Formula, Space group, System, Method, Result, experimental value
NbSb3(N3)12, P1, nonmagnetic calculation, r2SCAN+rVV10, theoretical smallest direct gap 1.21 eV, -
RbB4CN3, Cmcm, -, hybrid DFT (HSE06), theoretical smallest direct gap 2.29 eV; theoretical electronic band gap E_g with SOC included 2.29 eV, -
β-gallium oxide, -, -, hybrid DFT (HSE06), theoretical smallest direct gap 4.20 eV; theoretical electronic band gap E_g with SOC included 4.18 eV, "smallest direct gap = 4.9 eV (β, ARPES), band gap = 5.0 eV (β)"
LiGaSiTeSe3, P1, -, hybrid DFT (HSE06), theoretical smallest direct gap 3.07 eV; theoretical electronic band gap E_g with SOC included 2.78 eV, -
pyrochlore Mn2Sc2O7, -, -, hybrid DFT (HSE06), theoretical smallest direct gap 2.95 eV, -
Cs2InGaO4, I-4, -, hybrid DFT (HSE06), theoretical smallest direct gap 4.08 eV; theoretical electronic band gap E_g with SOC included 4.03 eV; volumetric mass density 5.47 g/cc; signed distance to the hull of all other phases (positive above) 14 meV per atom, -
CaHfTeO6, P312, -, hybrid DFT (HSE06), theoretical smallest direct gap 4.88 eV, -
Be2SeS, P3m1, -, hybrid DFT (HSE06), theoretical smallest direct gap 4.84 eV; theoretical electronic band gap E_g with SOC included 3.76 eV; volumetric mass density 3.42 g/cc; signed distance to the hull of all other phases (positive above) 25 meV per atom, -